hexagonal 4H-SiC with B at a doping level of 10^18.55 cm⁻³ (growth conditions: 2000 °C, anion share 1)
functional: VASP (PBEsol)
log10 p (cm^-3): 17.85
log₁₀ of the charge carried by compensating defects in e per cm³: 14.52
supersaturation of the dopant: -0.790 eV